Relaxed structures from a DFT study of Ga on As's site near the interface of Al2O3 on As-terminated GaAs(001)

They can include metastable forms and reference structures, such as a clean host or a free molecule. Learned potentials proposed many of the starting structures, and made any amorphous part.

A periodic cell (Al56As55Ga49H4O78, charge -2), relaxed in r2SCAN:
242
Lattice="11.3358 0 0 0 11.3358 0 -0.0883 -0.3394 31.3893" pbc="T T T"
As 9.604 3.494 0.076
Ga 0.96 0.545 0.321
As 3.655 3.522 0.272
As 1.095 6.534 0.265
As 7.506 7.271 0.329
H 0.032 5.476 0.51
As 10.324 10.109 0.532
As 4.866 10.176 0.747
As 6.592 0.582 0.922
Ga 8.542 5.275 1.395
Ga 11.252 2.414 1.487
Ga 2.676 5.262 1.698
Ga 11.298 8.153 1.746
Ga 5.394 2.65 1.777
Ga 2.72 11.149 1.833
Ga 5.882 8.201 1.864
Ga 8.601 10.928 2.071
As 7.073 3.963 3.03
As 4.219 6.749 3.05
As 1.277 3.836 3.14
As 9.845 6.688 3.108
As 1.446 9.505 3.218
As 4.162 1.145 3.323
As 9.94 1.196 3.274
As 7.143 9.543 3.454
Ga 5.637 5.335 4.487
Ga 11.277 5.304 4.538
Ga 8.422 2.548 4.579
Ga 2.715 2.553 4.65
Ga 2.82 8.081 4.595
Ga -0.003 10.978 4.581
Ga 8.554 8.047 4.699
Ga 5.628 11.041 4.684
As 9.854 3.934 6.032
As 4.219 3.954 6.007
As 1.386 6.682 6.021
As 7.026 6.69 6.046
As 4.201 9.558 6.034
As 1.369 1.06 6.064
As 7.063 1.118 6.067
As 9.941 9.559 6.051
Ga 5.616 2.527 7.432
Ga 11.268 2.482 7.431
Ga 0.011 8.134 7.433
Ga 5.634 8.16 7.434
Ga 8.491 10.988 7.434
Ga 2.804 5.319 7.458
Ga 8.451 5.308 7.468
Ga 2.798 10.982 7.459
As 4.226 1.088 8.866
As 9.882 1.066 8.891
As 1.373 3.885 8.869
As 7.034 3.902 8.896
As 9.892 6.745 8.859
As 4.217 6.756 8.882
As 1.392 9.547 8.885
As 7.061 9.574 8.863
Ga 2.798 2.482 10.287
Ga 8.454 2.482 10.296
Ga 5.639 5.349 10.288
Ga 11.286 5.311 10.268
Ga 2.805 8.155 10.31
Ga 8.477 8.151 10.277
Ga 5.661 11.019 10.271
Ga 11.295 10.952 10.281
As 1.385 1.029 11.682
As 7.078 1.065 11.749
As 4.221 3.939 11.698
As 9.834 3.942 11.711
As 1.375 6.704 11.71
As 7.077 6.737 11.732
As 4.236 9.608 11.689
As 9.861 9.556 11.733
Ga 11.244 2.445 13.007
Ga 5.68 2.564 13.096
Ga 11.254 8.082 13.106
Ga 5.677 8.217 13.075
Ga 2.83 11.001 13.134
Ga 2.793 5.309 13.153
Ga 8.443 5.327 13.234
Ga 8.484 10.975 13.205
As 1.348 3.767 14.436
As 9.943 1.089 14.543
As 4.255 1.187 14.484
As 4.282 6.811 14.502
As 1.375 9.49 14.462
As 7.029 9.54 14.62
As 7.028 3.888 14.684
As 9.898 6.726 14.67
Ga 11.22 5.034 15.908
Ga 2.825 8.178 15.922
Ga 0.109 10.976 15.903
Ga 5.655 11.134 15.908
Ga 2.791 2.492 15.984
Ga 5.481 5.308 16.024
Ga 8.525 2.43 16.08
Ga 8.532 8.225 16.124
As 1.913 6.061 17.018
As 9.583 10.139 17.154
As 3.699 10.2 17.166
As 1.849 0.613 17.4
As 3.693 4.338 17.44
As 10.116 3.59 17.506
As 7.048 6.685 17.514
As 7.035 1.022 17.55
H 5.938 2.108 17.724
H 1.427 6.284 18.436
Al 8.699 5.209 18.604
Al 10.04 9.84 19.424
Al 4.243 10.265 19.516
O 9.741 6.11 19.703
Al 6.396 7.394 19.731
O 10.902 8.326 19.965
O 5.069 8.733 20.024
O 5.311 0.292 20.104
O 8.408 10.131 20.121
O 8.184 4.342 20.167
O 2.237 7.49 20.238
O 2.576 10.31 20.189
Al 7.273 0.127 20.299
O 2.727 1.985 20.281
Al 1.48 0.568 20.438
O 5.48 3.249 20.431
Al 1.191 9.072 20.403
O 0.069 10.651 20.413
O 5.125 6.259 20.453
O 8.255 1.605 20.567
Al 4.444 1.796 20.593
O 0.26 1.961 20.62
O 0.357 4.626 20.633
Al 3.942 7.556 20.717
Al 7.245 3.071 20.832
O 2.845 4.678 20.814
Al 1.551 5.907 20.794
O 7.747 7.743 20.799
Al 9.89 4.758 20.942
Al 9.597 7.419 20.931
Al 1.535 3.264 20.967
Al 4.595 4.701 21.146
Al 9.985 1.659 21.3
Al 7.87 9.233 21.877
O 9.695 3.268 22.078
O 9.608 8.901 22.149
O 7.211 10.921 22.122
O 9.741 6.057 22.186
O 1.063 9.047 22.176
O 1.776 0.625 22.305
O 4.402 1.706 22.361
O 3.762 7.721 22.448
Al 10.934 10.12 22.407
O 10.136 0.392 22.492
O 1.329 6.361 22.511
O 7.016 2.908 22.606
O 1.484 3.444 22.905
O 4.858 4.554 22.855
O 4.162 10.254 22.912
Al 3.411 0.393 23.044
Al 2.069 7.903 23.034
O 6.675 8.528 23.166
Al 4.934 8.817 23.279
Al 8.578 3.063 23.44
Al 5.464 2.589 23.47
Al 1.355 1.8 23.61
Al 1.312 5.064 23.727
Al 7.524 0.217 23.761
Al 9.541 5.945 23.921
O 8.642 1.542 24.237
O 11.214 10.333 24.196
O 6.022 0.935 24.366
O 8.496 4.518 24.372
O 8.743 7.407 24.445
O 2.759 1.13 24.517
Al 10.054 0.405 24.572
O -0.04 1.798 24.619
Al 4.613 5.067 24.595
O 2.77 5.615 24.589
O 8.661 10.401 24.559
O 11.107 5.4 24.659
O 2.057 8.478 24.679
Al 6.736 7.675 24.831
O 4.961 3.329 24.949
O 4.923 8.252 24.944
O 6.296 5.942 25.018
Al 9.115 8.88 25.363
Al 0.778 9.515 25.415
Al 3.475 9.024 25.834
Al 7.512 4.909 25.851
Al 5.629 0.369 26.013
O 4.27 10.603 25.954
Al 2.868 0.566 26.231
O 7.566 8.518 26.274
O 10.729 8.725 26.284
Al -0.041 1.994 26.425
Al 2.75 6.031 26.395
O 1.94 10.343 26.372
O 10.297 0.495 26.485
O 4.178 5.054 26.475
Al 10.832 5.144 26.52
O 8.99 5.669 26.598
Al 4.75 3.398 26.738
O 4.49 1.532 26.822
O 1.704 1.911 26.788
O 7.014 0.053 26.926
O 10.572 3.486 26.903
O 6.576 3.836 26.955
O 1.164 5.596 26.964
O 3.181 7.68 26.966
Al 7.706 8.394 28.008
Al 11.119 8.66 28.124
Al 10.339 0.278 28.269
O 3.8 3.168 28.411
Al 8.842 5.683 28.385
O 7.409 6.728 28.491
O 11.177 1.783 28.632
Al 1.712 2.342 28.558
O 10.565 5.531 28.619
O 9.405 8.569 28.619
O 0.212 10.319 28.588
Al 6.967 0.124 28.653
Al 4.47 1.4 28.737
Al 6.84 3.57 28.738
O 1.059 7.606 28.679
O 8.509 4.035 28.843
Al 2.984 7.706 28.767
O 2.701 0.868 28.921
Al 1.064 5.731 28.936
O 5.169 -0.237 28.988
O 6.268 1.928 28.972
O 8.812 -0.014 29.1
Al 10.51 3.533 29.108
O 1.048 3.878 29.139
O 2.933 5.885 29.068
O 7.112 9.525 29.234
O 4.857 7.78 29.294
O 2.978 9.429 29.323
O 5.685 4.848 29.384
Al 3.932 4.481 29.647
Al 1.768 10.749 29.573
Al 4.773 9.549 29.75
Al 6.107 6.557 29.765
Al 8.806 9.703 29.996
H 6.891 0.431 30.857

A periodic cell (Al56As55Ga49H4O78, charge -1, net moment 1 μB), relaxed in r2SCAN:
242
Lattice="11.3358 0 0 0 11.3358 0 -0.0883 -0.3394 31.3893" pbc="T T T"
As 9.671 3.442 0.095
As 3.635 3.55 0.283
As 1.089 6.548 0.258
As 7.498 7.249 0.339
Ga 0.893 0.45 0.372
H 0.026 5.488 0.507
As 10.248 10.107 0.545
As 4.875 10.184 0.724
As 6.573 0.617 0.92
Ga 8.575 5.255 1.424
Ga 11.283 2.403 1.621
Ga 2.668 5.29 1.7
Ga 11.281 8.152 1.725
Ga 5.39 2.7 1.761
Ga 5.88 8.188 1.883
Ga 2.819 11.142 1.898
Ga 8.559 10.959 2.096
As 7.067 3.987 3.037
As 9.841 6.708 3.115
As 4.202 6.771 3.056
As 1.292 3.872 3.174
As 1.406 9.556 3.186
As 4.181 1.205 3.343
As 9.901 1.206 3.317
As 7.123 9.554 3.462
Ga 5.63 5.364 4.501
Ga 8.397 2.585 4.61
Ga 11.268 5.332 4.561
Ga 2.827 8.135 4.587
Ga 11.312 11.012 4.615
Ga 2.711 2.583 4.689
Ga 8.544 8.064 4.711
Ga 5.626 11.055 4.706
As 4.22 3.983 6.019
As 9.847 3.961 6.044
As 1.382 6.731 6.006
As 4.19 9.589 6.044
As 1.363 1.082 6.078
As 7.05 1.143 6.08
As 7.019 6.711 6.054
As 9.931 9.574 6.059
Ga 11.26 2.509 7.447
Ga 0.004 8.157 7.448
Ga 5.627 8.181 7.446
Ga 8.483 11.011 7.446
Ga 5.607 2.552 7.454
Ga 8.442 5.331 7.485
Ga 2.799 5.359 7.458
Ga 2.788 11.006 7.482
As 4.218 1.111 8.874
As 9.876 1.089 8.895
As 1.368 3.918 8.864
As 7.029 3.923 8.905
As 4.211 6.781 8.886
As 9.885 6.766 8.864
As 1.384 9.567 8.893
As 7.054 9.596 8.865
Ga 2.789 2.511 10.292
Ga 8.448 2.502 10.307
Ga 11.28 5.332 10.277
Ga 5.632 5.37 10.297
Ga 2.798 8.176 10.322
Ga 8.47 8.172 10.285
Ga 5.654 11.04 10.281
Ga 11.287 10.973 10.29
As 1.379 1.052 11.68
As 4.215 3.959 11.7
As 9.829 3.96 11.713
As 1.371 6.722 11.713
As 7.072 6.756 11.732
As 4.23 9.628 11.691
As 9.855 9.575 11.733
As 7.073 1.082 11.752
Ga 11.238 2.462 13.011
Ga 5.673 2.582 13.099
Ga 11.248 8.099 13.108
Ga 5.671 8.234 13.078
Ga 2.823 11.023 13.137
Ga 2.788 5.327 13.159
Ga 8.436 5.344 13.237
Ga 8.478 10.99 13.21
As 1.346 3.781 14.434
As 9.94 1.101 14.541
As 4.249 1.204 14.485
As 4.279 6.826 14.5
As 1.371 9.507 14.457
As 7.025 9.553 14.62
As 7.023 3.902 14.681
As 9.894 6.74 14.667
Ga 11.216 5.046 15.903
Ga 2.819 8.192 15.917
Ga 0.103 10.988 15.902
Ga 5.651 11.149 15.905
Ga 2.785 2.507 15.989
Ga 5.476 5.322 16.023
Ga 8.521 2.441 16.078
Ga 8.529 8.235 16.123
As 1.905 6.078 17.009
As 9.578 10.15 17.15
As 3.697 10.209 17.157
As 1.844 0.621 17.399
As 3.687 4.357 17.438
As 7.032 1.033 17.546
As 10.121 3.591 17.497
As 7.051 6.687 17.507
H 5.934 2.119 17.72
H 1.417 6.306 18.425
Al 8.701 5.206 18.594
Al 10.041 9.833 19.415
Al 4.246 10.254 19.505
O 9.744 6.104 19.694
Al 6.401 7.386 19.726
O 10.905 8.319 19.956
O 5.072 8.723 20.016
O 5.316 0.28 20.097
O 8.41 10.121 20.118
O 8.189 4.332 20.156
O 2.241 7.481 20.233
O 2.578 10.3 20.176
Al 7.274 0.117 20.295
O 2.733 1.978 20.266
Al 1.483 0.56 20.414
O 5.484 3.239 20.422
Al 1.195 9.063 20.394
O 0.069 10.643 20.41
O 5.134 6.249 20.451
O 8.261 1.593 20.562
Al 4.448 1.786 20.579
O 0.264 1.952 20.608
O 0.361 4.618 20.62
Al 3.947 7.543 20.708
Al 7.25 3.06 20.818
O 2.85 4.671 20.807
Al 1.554 5.898 20.784
O 7.752 7.733 20.796
Al 1.54 3.255 20.946
Al 9.894 4.749 20.928
Al 9.602 7.411 20.923
Al 4.6 4.69 21.137
Al 9.99 1.65 21.288
Al 7.878 9.224 21.868
O 9.701 3.259 22.068
O 9.614 8.892 22.147
O 7.215 10.91 22.12
O 9.748 6.046 22.177
O 1.07 9.039 22.168
O 1.781 0.609 22.284
O 4.404 1.693 22.348
O 3.77 7.705 22.442
Al 10.942 10.113 22.393
O 10.145 0.388 22.492
O 1.332 6.351 22.505
O 7.019 2.898 22.594
O 1.489 3.431 22.887
O 4.86 4.53 22.851
O 4.163 10.236 22.919
Al 3.414 0.378 23.024
Al 2.075 7.894 23.021
O 6.686 8.514 23.166
Al 4.943 8.8 23.27
Al 8.579 3.051 23.425
Al 5.462 2.587 23.452
Al 1.357 1.786 23.579
Al 1.317 5.047 23.709
Al 7.526 0.208 23.755
Al 9.547 5.928 23.906
O 8.646 1.533 24.233
O 11.222 10.325 24.189
O 6.022 0.927 24.355
O 8.502 4.502 24.367
O 2.755 1.117 24.499
O 8.754 7.384 24.452
Al 10.058 0.396 24.551
O -0.03 1.792 24.605
Al 4.615 5.048 24.589
O 2.771 5.592 24.584
O 8.667 10.394 24.559
O 11.111 5.367 24.651
O 2.062 8.461 24.672
Al 6.741 7.656 24.824
O 4.965 3.312 24.946
O 4.929 8.231 24.937
O 6.298 5.923 25.019
Al 9.119 8.87 25.353
Al 0.783 9.5 25.402
Al 7.515 4.887 25.842
Al 3.482 8.999 25.818
O 4.269 10.585 25.939
Al 5.625 0.356 25.994
Al 2.869 0.539 26.199
O 7.572 8.499 26.272
O 10.733 8.724 26.283
Al -0.016 1.978 26.394
Al 2.747 6.014 26.381
O 1.939 10.325 26.374
O 10.315 0.496 26.488
O 4.171 5.031 26.478
Al 10.836 5.111 26.501
O 9 5.623 26.608
Al 4.749 3.378 26.729
O 4.48 1.51 26.822
O 1.714 1.871 26.802
O 7.013 0.048 26.907
O 10.607 3.455 26.937
O 6.578 3.818 26.954
O 1.157 5.587 26.962
O 3.184 7.662 26.959
Al 7.715 8.369 28.002
Al 11.126 8.66 28.114
Al 10.35 0.281 28.266
O 3.785 3.143 28.415
Al 8.85 5.641 28.393
O 7.43 6.705 28.503
Al 6.965 0.122 28.628
Al 1.734 2.333 28.56
O 9.411 8.572 28.617
O 0.216 10.315 28.616
Al 4.463 1.378 28.732
O 11.205 1.757 28.702
Al 6.838 3.552 28.732
O 10.568 5.499 28.65
O 1.06 7.599 28.673
Al 2.988 7.689 28.756
O 8.509 4.001 28.876
Al 1.064 5.721 28.92
O 5.171 -0.254 28.971
O 2.695 0.862 28.998
O 6.259 1.912 28.973
O 8.81 -0.013 29.083
Al 10.545 3.513 29.108
O 1.074 3.871 29.143
O 2.931 5.877 29.068
O 7.108 9.51 29.223
O 4.87 7.76 29.287
O 2.993 9.408 29.324
O 5.681 4.828 29.38
Al 3.924 4.47 29.636
Al 1.783 10.714 29.586
Al 4.796 9.527 29.72
Al 6.113 6.532 29.759
Al 8.8 9.71 29.964
H 6.894 0.432 30.858

A periodic cell (Al56As55Ga49H4O78), relaxed in r2SCAN:
242
Lattice="11.3358 0 0 0 11.3358 0 -0.0883 -0.3394 31.3893" pbc="T T T"
As 9.719 3.392 0.112
As 1.09 6.559 0.248
As 3.622 3.573 0.291
As 7.505 7.243 0.344
Ga 0.834 0.338 0.435
H 0.029 5.501 0.513
As 10.162 10.101 0.555
As 4.891 10.205 0.702
As 6.568 0.658 0.915
Ga 8.611 5.249 1.454
Ga 11.311 2.395 1.721
Ga 5.4 2.755 1.74
Ga 2.668 5.315 1.7
Ga 11.27 8.154 1.693
Ga 5.888 8.182 1.896
Ga 2.949 11.147 1.987
Ga 8.523 10.997 2.125
As 7.07 4.018 3.043
As 9.852 6.732 3.12
As 4.196 6.795 3.054
As 1.382 9.627 3.129
As 1.311 3.902 3.199
As 9.876 1.224 3.351
As 4.227 1.275 3.375
As 7.111 9.567 3.472
Ga 5.63 5.398 4.516
Ga 8.385 2.628 4.637
Ga 11.272 5.361 4.579
Ga 2.846 8.188 4.57
Ga 11.304 11.05 4.639
Ga 2.715 2.618 4.725
Ga 8.547 8.084 4.72
Ga 5.644 11.071 4.739
As 4.229 4.018 6.032
As 1.387 6.785 5.987
As 1.366 1.108 6.089
As 7.053 1.176 6.096
As 9.85 3.993 6.053
As 7.022 6.736 6.059
As 4.185 9.622 6.05
As 9.934 9.593 6.062
Ga 11.262 2.539 7.46
Ga 5.607 2.581 7.475
Ga 2.804 5.406 7.458
Ga 8.443 5.358 7.501
Ga 0.006 8.183 7.46
Ga 5.628 8.204 7.456
Ga 2.786 11.033 7.503
Ga 8.491 11.037 7.458
As 4.218 1.137 8.881
As 9.881 1.115 8.899
As 7.033 3.948 8.913
As 1.373 3.956 8.856
As 4.213 6.81 8.891
As 9.889 6.791 8.867
As 1.384 9.59 8.9
As 7.056 9.623 8.864
Ga 2.789 2.542 10.296
Ga 8.451 2.524 10.317
Ga 5.634 5.394 10.305
Ga 11.282 5.356 10.284
Ga 2.799 8.2 10.333
Ga 8.471 8.196 10.289
Ga 11.289 10.996 10.299
Ga 5.657 11.064 10.289
As 1.381 1.079 11.676
As 4.217 3.982 11.7
As 9.833 3.982 11.713
As 1.373 6.742 11.715
As 7.074 6.78 11.73
As 9.856 9.597 11.732
As 4.233 9.651 11.692
As 7.075 1.103 11.754
Ga 11.239 2.482 13.013
Ga 5.673 2.602 13.101
Ga 11.249 8.119 13.109
Ga 5.673 8.255 13.08
Ga 2.825 11.048 13.138
Ga 2.79 5.346 13.163
Ga 8.436 5.364 13.238
Ga 8.479 11.008 13.213
As 1.35 3.797 14.431
As 1.373 9.527 14.45
As 9.942 1.117 14.537
As 4.25 1.225 14.484
As 4.282 6.844 14.497
As 7.027 9.57 14.618
As 7.025 3.921 14.678
As 9.896 6.758 14.662
Ga 5.653 -0.169 15.901
Ga 11.217 5.062 15.897
Ga 2.82 8.21 15.911
Ga 0.105 11.002 15.899
Ga 2.786 2.525 15.993
Ga 5.478 5.339 16.021
Ga 8.522 2.454 16.073
Ga 8.531 8.25 16.122
As 1.902 6.099 17
As 3.7 10.223 17.147
As 9.578 10.167 17.145
As 1.845 0.631 17.396
As 3.685 4.379 17.435
As 7.033 1.048 17.54
As 10.131 3.597 17.485
As 7.059 6.693 17.499
H 5.935 2.133 17.716
H 1.41 6.332 18.413
Al 8.706 5.204 18.582
Al 10.045 9.829 19.407
Al 4.253 10.247 19.494
O 9.75 6.099 19.684
Al 6.408 7.381 19.72
O 10.909 8.316 19.946
O 5.076 8.716 20.007
O 5.323 0.271 20.091
O 8.197 4.324 20.142
O 8.414 10.113 20.113
O 2.247 7.475 20.226
O 2.583 10.292 20.162
Al 7.277 0.109 20.292
O 2.74 1.972 20.252
Al 1.489 0.553 20.393
O 5.489 3.232 20.413
O 5.144 6.241 20.446
Al 1.201 9.056 20.382
O 0.071 10.637 20.405
O 8.267 1.584 20.556
Al 4.454 1.778 20.567
O 0.27 1.945 20.597
O 0.368 4.612 20.607
Al 3.954 7.533 20.697
Al 7.256 3.052 20.804
O 2.857 4.666 20.8
Al 1.56 5.892 20.773
O 7.758 7.725 20.79
Al 1.547 3.249 20.927
Al 9.9 4.74 20.913
Al 9.608 7.405 20.912
Al 4.606 4.682 21.129
Al 9.997 1.642 21.277
Al 7.886 9.216 21.859
O 9.708 3.251 22.059
O 9.621 8.884 22.143
O 7.219 10.899 22.116
O 9.756 6.037 22.165
O 1.078 9.033 22.158
O 1.789 0.594 22.267
O 4.407 1.683 22.338
O 3.778 7.693 22.433
Al 10.951 10.106 22.378
O 10.154 0.384 22.489
O 1.338 6.343 22.496
O 7.023 2.89 22.582
O 4.863 4.512 22.846
O 1.497 3.419 22.87
O 4.164 10.221 22.929
Al 3.419 0.366 23.011
Al 2.083 7.887 23.006
O 6.696 8.501 23.163
Al 4.952 8.784 23.26
Al 5.463 2.585 23.436
Al 8.582 3.04 23.41
Al 1.361 1.774 23.551
Al 7.526 0.2 23.749
Al 1.326 5.031 23.688
Al 9.554 5.912 23.889
O 8.649 1.525 24.227
O 11.228 10.317 24.18
O 6.021 0.917 24.344
O 8.511 4.488 24.363
Al 10.062 0.386 24.525
O 2.751 1.104 24.488
O 8.765 7.363 24.455
O -0.023 1.785 24.585
Al 4.619 5.033 24.583
O 11.116 5.335 24.638
O 2.773 5.571 24.579
O 8.672 10.386 24.556
O 2.066 8.446 24.663
Al 6.747 7.638 24.815
O 4.976 3.298 24.943
O 4.936 8.209 24.928
O 6.303 5.906 25.02
Al 9.124 8.859 25.341
Al 0.789 9.488 25.39
Al 7.522 4.867 25.834
Al 3.491 8.974 25.801
O 4.265 10.566 25.93
Al 5.618 0.342 25.975
Al 2.866 0.513 26.178
O 7.578 8.481 26.266
O 10.736 8.721 26.281
Al 0.002 1.965 26.358
Al 2.743 5.996 26.369
O 1.933 10.307 26.379
O 10.329 0.498 26.492
O 4.165 5.01 26.48
Al 10.842 5.075 26.47
O 9.017 5.582 26.618
Al 4.752 3.359 26.722
O 4.471 1.489 26.818
O 1.714 1.832 26.819
O 7.009 0.04 26.887
O 10.639 3.427 26.964
O 6.584 3.805 26.956
O 1.148 5.576 26.959
O 3.187 7.642 26.951
Al 7.722 8.343 27.991
Al 11.131 8.658 28.104
Al 10.359 0.283 28.264
O 3.793 3.121 28.419
Al 8.862 5.603 28.399
O 7.451 6.682 28.512
Al 6.962 0.125 28.601
Al 1.727 2.307 28.572
O 9.415 8.573 28.613
O 0.218 10.31 28.642
Al 4.458 1.363 28.725
Al 6.839 3.535 28.728
O 10.571 5.467 28.699
O 1.06 7.591 28.667
Al 2.992 7.671 28.744
O 11.22 1.73 28.779
O 8.511 3.971 28.905
Al 1.064 5.708 28.902
O 5.173 -0.266 28.957
O 6.259 1.897 28.971
O 8.804 -0.015 29.065
O 2.689 0.852 29.058
Al 10.57 3.499 29.12
O 1.096 3.859 29.149
O 2.929 5.866 29.065
O 7.098 9.491 29.208
O 4.882 7.739 29.283
O 3.011 9.386 29.323
O 5.684 4.811 29.386
Al 3.922 4.46 29.622
Al 1.797 10.675 29.595
Al 4.822 9.508 29.688
Al 6.123 6.512 29.755
Al 8.787 9.713 29.93
H 6.913 0.442 30.86

A periodic cell (Al56As55Ga49H4O78), relaxed in r2SCAN:
242
Lattice="11.3358 0 0 0 11.3358 0 -0.0883 -0.3394 31.3893" pbc="T T T"
As 9.534 3.506 0.068
As 1.066 6.548 0.233
As 3.602 3.505 0.253
As 7.518 7.308 0.298
H 11.329 5.496 0.462
As 10.253 10.079 0.512
As 4.903 10.113 0.648
Ga 0.743 0.551 0.775
As 6.558 0.59 0.882
Ga 8.528 5.31 1.408
Ga 11.088 2.575 1.644
Ga 2.638 5.272 1.674
Ga 11.286 8.143 1.749
Ga 2.842 11.036 1.663
Ga 5.354 2.668 1.761
Ga 5.872 8.173 1.868
Ga 8.542 10.939 2.072
As 7.03 3.989 3.003
As 4.176 6.759 3.022
As 9.814 6.71 3.106
As 4.093 1.138 3.243
As 1.243 3.896 3.165
As 1.41 9.572 3.157
As 9.845 1.199 3.323
As 7.097 9.549 3.445
Ga 5.592 5.349 4.484
Ga 2.671 2.545 4.632
Ga 8.343 2.588 4.612
Ga 11.238 5.349 4.572
Ga 2.797 8.133 4.57
Ga 11.291 11.002 4.607
Ga 8.512 8.062 4.705
Ga 5.568 11.056 4.658
As 4.176 3.954 5.978
As 9.817 3.955 6.03
As 1.359 6.736 6
As 6.988 6.696 6.035
As 4.168 9.579 6.023
As 9.902 9.57 6.046
As 1.336 1.075 6.062
As 6.993 1.131 6.055
Ga 5.567 2.543 7.441
Ga 11.232 2.502 7.438
Ga 2.771 5.341 7.437
Ga -0.022 8.158 7.445
Ga 5.602 8.17 7.433
Ga 8.445 11.007 7.428
Ga 8.414 5.324 7.477
Ga 2.766 10.995 7.467
As 4.19 1.099 8.867
As 9.845 1.079 8.879
As 1.344 3.909 8.853
As 7 3.912 8.89
As 4.186 6.764 8.868
As 9.862 6.758 8.854
As 1.363 9.563 8.886
As 7.029 9.586 8.853
Ga 2.767 2.502 10.288
Ga 8.423 2.494 10.298
Ga 11.259 5.324 10.271
Ga 5.609 5.361 10.289
Ga 2.778 8.163 10.311
Ga 8.45 8.164 10.278
Ga 5.633 11.031 10.275
Ga 11.263 10.968 10.282
As 1.358 1.044 11.677
As 7.053 1.073 11.748
As 4.197 3.947 11.697
As 9.81 3.948 11.707
As 1.353 6.711 11.709
As 7.053 6.745 11.725
As 4.213 9.615 11.685
As 9.837 9.567 11.728
Ga 11.222 2.456 13.014
Ga 5.656 2.571 13.101
Ga 11.234 8.092 13.106
Ga 5.657 8.224 13.075
Ga 2.809 11.014 13.133
Ga 2.773 5.316 13.158
Ga 8.42 5.333 13.234
Ga 8.464 10.984 13.208
As 1.334 3.771 14.442
As 9.928 1.091 14.547
As 4.235 1.193 14.494
As 4.268 6.813 14.5
As 1.36 9.5 14.458
As 7.014 9.543 14.621
As 7.011 3.889 14.688
As 9.883 6.727 14.664
Ga 11.207 5.042 15.911
Ga 2.805 8.176 15.914
Ga 0.093 10.976 15.907
Ga 5.638 11.13 15.911
Ga 2.776 2.502 16.002
Ga 5.464 5.311 16.028
Ga 8.518 2.434 16.087
Ga 8.521 8.222 16.119
As 1.893 6.076 17.024
As 9.579 10.127 17.161
As 3.687 10.188 17.167
As 1.837 0.606 17.417
As 10.117 3.585 17.51
As 3.675 4.355 17.452
As 7.047 6.68 17.514
As 7.033 1.009 17.558
H 5.936 2.091 17.758
H 1.416 6.319 18.441
Al 8.709 5.212 18.602
Al 10.084 9.825 19.418
Al 4.266 10.249 19.506
O 9.766 6.102 19.701
Al 6.432 7.388 19.737
O 10.952 8.317 19.986
O 5.326 0.278 20.104
O 5.099 8.729 20.057
O 8.459 10.139 20.138
O 8.197 4.345 20.177
O 2.61 10.311 20.205
Al 7.297 0.126 20.257
O 2.744 1.998 20.268
O 2.268 7.495 20.268
Al 1.496 0.577 20.378
O 5.496 3.234 20.429
Al 1.232 9.076 20.427
O 0.093 10.648 20.426
O 5.165 6.254 20.484
O 8.287 1.597 20.56
Al 4.457 1.783 20.575
O 0.278 1.969 20.608
O 0.383 4.645 20.662
Al 3.973 7.542 20.734
Al 7.265 3.056 20.814
O 2.865 4.695 20.842
Al 1.571 5.928 20.837
O 7.804 7.748 20.78
Al 1.557 3.274 20.948
Al 9.909 4.749 20.933
Al 9.641 7.409 20.931
Al 4.619 4.687 21.138
Al 10.008 1.648 21.286
Al 7.941 9.255 21.831
O 9.716 3.253 22.074
O 7.234 10.918 22.114
O 9.779 6.046 22.188
O 9.664 8.907 22.169
O 1.115 9.073 22.213
O 1.771 0.613 22.273
O 4.395 1.678 22.35
Al 10.986 10.133 22.423
O 10.184 0.406 22.524
O 3.802 7.721 22.476
O 7.026 2.871 22.593
O 1.364 6.402 22.567
O 1.499 3.44 22.906
O 4.877 4.503 22.854
Al 3.395 0.364 23.009
O 4.182 10.235 22.999
Al 2.119 7.954 23.09
O 6.763 8.507 23.121
Al 5.033 8.813 23.214
Al 5.461 2.578 23.432
Al 8.587 3.035 23.417
Al 1.321 1.788 23.56
Al 1.338 5.056 23.728
Al 7.522 0.195 23.759
Al 9.585 5.905 23.913
O 8.631 1.527 24.249
O -0.06 10.363 24.252
O 5.999 0.872 24.362
O 8.528 4.485 24.36
O 2.706 1.084 24.495
O 8.8 7.377 24.451
Al 10.055 0.407 24.552
O -0.05 1.815 24.619
Al 4.647 5.028 24.585
O 2.802 5.602 24.603
O 8.697 10.394 24.563
O 11.134 5.355 24.684
Al 6.856 7.614 24.758
O 2.141 8.639 24.751
O 4.978 3.282 24.94
O 5.066 8.216 24.888
O 6.331 5.901 24.992
Al 9.157 8.875 25.357
Al 0.814 9.598 25.527
Al 7.533 4.859 25.828
Al 3.684 8.852 25.758
Al 5.569 0.284 25.977
O 4.142 10.541 25.987
Al 2.856 0.657 26.198
O 7.602 8.485 26.244
O 10.756 8.748 26.336
Al -0.047 2.004 26.398
Al 2.769 5.935 26.406
O 10.305 0.512 26.528
O 4.214 4.997 26.481
Al 10.836 5.114 26.542
O 8.995 5.622 26.586
Al 4.786 3.349 26.72
O 1.763 10.556 26.701
O 4.461 1.488 26.802
O 1.692 1.982 26.79
O 6.95 -0.035 26.894
O 6.6 3.792 26.944
O 3.246 7.596 26.915
O 10.576 3.455 27.006
O 1.178 5.544 26.976
Al 7.666 8.351 27.972
Al 11.047 8.587 28.185
Al 10.297 0.273 28.306
O 3.77 3.115 28.416
Al 8.839 5.663 28.367
O 7.39 6.682 28.458
Al 6.93 0.134 28.608
Al 1.697 2.358 28.572
O 10.564 5.588 28.591
O 1.094 7.614 28.638
O 9.336 8.543 28.648
Al 1.911 10.561 28.55
Al 4.445 1.389 28.746
Al 6.856 3.548 28.726
Al 3.048 7.624 28.716
O 0.141 10.267 28.702
O 11.199 1.718 28.765
O 8.523 4.016 28.846
O 2.634 0.82 28.897
O 6.257 1.913 28.931
Al 1.056 5.722 28.935
O 5.145 -0.228 28.971
O 2.933 5.833 29.036
O 8.746 -0.065 29.085
Al 10.499 3.494 29.116
O 3.076 9.386 29.093
O 1.015 3.877 29.164
O 7 9.469 29.196
O 4.865 7.7 29.277
O 5.687 4.795 29.385
Al 3.931 4.441 29.644
Al 4.878 9.495 29.649
Al 6.123 6.499 29.758
Al 8.69 9.656 30.012
H 6.889 0.412 30.821
